Simulation summary

We ran TASK on r2SCAN geometries on Sb_Ge-doped rutile-type GeO2 (P42/mnm) at 4.17% Ge-site occupancy (1.5×10^21 cm^-3) (neutral dopants in a periodic supercell, undoped r2SCAN lattice parameters, without SOC) (remark: the same calculation in HSE06 missed its lab check) and found that its computed doping-induced band gap change between the host-like band edges is -0.090 eV.

We ran LAK on r2SCAN+rVV10 geometries on V-doped 2H-WS2 (P63/mmc) with 3.12% of W sites substituted (5.7×10²⁰ cm⁻³) (layered crystal in bulk form, neutral dopant superlattice, r2SCAN+rVV10 cell parameters of the undoped host, SOC excluded) (remark: the same calculation in HSE06 missed its lab check) and found that its computed doping-induced band gap change between the host-like band edges is -0.048 eV.

We ran TASK on r2SCAN geometries on cubic SrTiO3 (Pm-3m) with Ta on 6.25% of the Ti sites (1.0×10²¹ cm⁻³) (periodic array of neutral dopants, at the undoped r2SCAN lattice, no spin-orbit coupling) (remark: the same calculation in HSE06 missed its lab check; forms that distort the whole host were lower) and found that its computed doping-induced band gap change between the host-like band edges is 0.147 eV.

We ran TASK on r2SCAN geometries on anatase TiO2 (I41/amd) with H on 0.781% of the O sites (4.6×10²⁰ cm⁻³) (periodic array of neutral dopants, at the undoped r2SCAN lattice, no spin-orbit coupling) (remark: the same calculation in HSE06 missed its lab check) and found that its computed doping-induced band gap change between the host-like band edges is 0.052 eV.

We ran HSE06 on r2SCAN geometries on 4H-SiC:V (P63mc, 1.56% of Si sites, [V] = 7.6×10²⁰ cm⁻³) (ordered neutral k-site dopants, 4 C neighbors, undoped-host lattice (r2SCAN), site sym. m, w/o SOC) (remark: not checked against measurements; another form is close in energy, and other methods may prefer it; other states lie between the host-like edges) and found that its computed doping-induced band gap change between the host-like band edges is 0.002 eV and its computed gap between occupied and unoccupied bands of the doped supercell at the sampled k-points is 2.406 eV.

When InGaZnO4 (R3m) with Sb on 11.1% of the Zn sites (1.4×10²¹ cm⁻³) (crystal with Ga and Zn in separate layers, periodic array of neutral dopants, at the undoped r2SCAN lattice, site symmetry m, no spin-orbit coupling) is calculated with r²SCAN (remark: the same calculation in HSE06 missed its lab check; another form is close in energy, and other methods may prefer it), the computed doping-induced band gap change between the host-like band edges is 0.737 eV.

When F-43m BP with [Si_B] = 2.7×10²¹ cm⁻³ (6.25% of B sites) (neutral dopants in a periodic supercell, undoped r2SCAN lattice parameters, without SOC) is calculated with HSE06 on r2SCAN geometries (remark: this method missed its lab check), the computed doping-induced band gap change between the host-like band edges is -0.179 eV.

We ran r²SCAN on Si-substituted GaP (F-43m, 3.12% Si occupancy on the Ga site, 7.7×10²⁰ cm⁻³) (neutral dopants in a periodic supercell, undoped r2SCAN lattice parameters, without SOC) (remark: the same calculation in HSE06 missed its lab check) and found that its computed doping-induced band gap change between the host-like band edges is -0.053 eV.

When 2H-WSe2 (space group P63/mmc) with S replacing 2.08% of the Se atoms (6.7×10²⁰ cm⁻³) (layered crystal in bulk form, neutral dopant superlattice, r2SCAN+rVV10 cell parameters of the undoped host, SOC excluded) is calculated with r2SCAN on r2SCAN+rVV10 geometries (remark: the same calculation in HSE06 missed its lab check), the computed doping-induced band gap change between the host-like band edges is 0.001 eV.

We ran HSE06 on r2SCAN geometries on F-43m BP with [Sn_B] = 2.7×10²¹ cm⁻³ (6.25% of B sites) (neutral dopants in a periodic supercell, undoped r2SCAN lattice parameters, without SOC) (remark: this method missed its lab check) and found that its computed doping-induced band gap change between the host-like band edges is -0.362 eV.

We ran TASK on r2SCAN geometries on InSb (F-43m) with Ga on 3.12% of the In sites (4.5×10²⁰ cm⁻³) (periodic array of neutral dopants, at the undoped r2SCAN+rVV10 lattice, no spin-orbit coupling) (remark: the same calculation in HSE06 missed its lab check) and found that its computed doping-induced band gap change between the host-like band edges is -0.042 eV.

We ran r²SCAN on C-substituted GaAlAs2 (P-4m2, 3.12% of Al atoms replaced, dopant density 3.4×10²⁰ cm⁻³) (chemically ordered alloy, periodic neutral impurities, r2SCAN lattice of the undoped host, spin-orbit coupling neglected) (remark: not checked against measurements) and found that its computed doping-induced band gap change between the host-like band edges is -0.043 eV.